Na4P2O7 (P2_12_12_1) by DFT-r2SCAN -> r²SCAN bandgap excluding SOC 5.20 eV
TlAg2RhBr6 (R-3) by DFT-r2SCAN -> r²SCAN bandgap excluding SOC 1.33 eV